Calculated properties

- In3Al3P2Sb4 [P1, #1]: HSEsol theoretical largest E_g near the Fermi energy 0.538 eV, theoretical E_LUMO − E_HOMO 0.538 eV
- CaPtSb [Pnma, #62], bismuth dopant on an antimony site (BiSb), site fraction 1/8: r2SCAN meta-GGA substitution energy E_sub 0.67 eV
- La3YO6 [R-3, #148], zirconium dopant on a lanthanum site (ZrLa), site fraction 1/12: GGA-PBEsol M_tot per cell 1 Bohr magnetons, maximum atom-resolved spin moment 0.057 Bohr magnetons
- GaAl2Sb3 [Cc, #9], (010) facet, film 6.5 angstroms in thickness: HSE06 hybrid DFT avg. NN distance r_NN 2.654 Å, film thickness (nucleus to nucleus) 4.851 Å, shortest interatomic contact 2.640 Å
- Li2AgTlCl6 [R3, #146], germanium dopant on a thallium site (GeTl), site fraction 1/4: r2SCAN+rVV10 M_tot per cell 1 Bohr magnetons, maximum atom-resolved spin moment 0.259 Bohr magnetons
- Co6SiGe2 [P-62m, #189]: DFT-LDA near-Fermi-level density of states (DOS, window half-width ≈ 0.4 eV) 1.346 states/eV per atom, electron spin polarization in an energy window around E_F -48.57 %, maximum atom-resolved spin moment 0.864 Bohr magnetons
- Rh2NiZn3 [P-3m1, #164], (10-10) facet, film 10.8 angstroms in thickness: r2SCAN+rVV10 γ_surf 2.44 J m-2
- Y2IrNi [P2_1/m, #11], (100) facet, film 10.4 angstroms in thickness: HSE12+SOC theoretical band gap 0.00 eV
- Mg4Pd5Cu [P4/mmm, #123], gold dopant on a palladium site (AuPd) (next to 4 Cu, 4 Mg and 6 Pd), site fraction 1/20: vdW-DF2 near-Fermi-level density of states (DOS, window half-width ≈ 0.4 eV) 0.331 states/eV per atom
- beta-HgS [F-43m], Rh substituting for Hg, 1 in 16: GGA-PBEsol (remark: doubtful: the moment doesn't fit the electron count, so bands are partly filled on this k-mesh) M_tot per cell 1.965 Bohr magnetons, maximum atom-resolved spin moment 0.937 Bohr magnetons
- strontium stannate (SrSnO3) [Cmcm, #63], silicon dopant on a tin site (SiSn), site fraction 1/6: DD-r2SCANH theoretical largest E_g near the Fermi energy 5.065 eV, theoretical E_LUMO − E_HOMO 5.065 eV [measured: undoped SrSnO3 (Pnma): band gap = 4.0 eV (approximate value)]
- WAl5 [P6322], Y substituting for W, 1 in 8: r2SCAN+D3(BJ)-ATM near-Fermi-level density of states (DOS, window half-width ≈ 0.4 eV) 0.244 states/eV per atom